DFT results

DFT (r2SCAN) predicts that Zn2Pd2CaBa (P-3m1) has an interband part of Im ε(ω) at a photon energy of 0.5 eV of 57, an interband part of Im ε(ω) at a photon energy of 0.75 eV of 33, an interband part of Im ε(ω) at a photon energy of 1 eV of 19, an interband part of Im ε(ω) at a photon energy of 1.25 eV of 18, an interband part of Im ε(ω) at a photon energy of 1.5 eV of 23 and an interband part of Im ε(ω) at a photon energy of 2 eV of 14.